DFT results

[optB88-vdW//r²SCAN+rVV10] a-SiO2 with an OH site density of 4.1 sites/nm², iodoethane adsorbed, 1.45 nm² cell (remark: not checked against measurements; one patch of a glass that a learned potential made; the slab has a lower form): adsorption energy of the intact molecule, negative when bound = -0.93 eV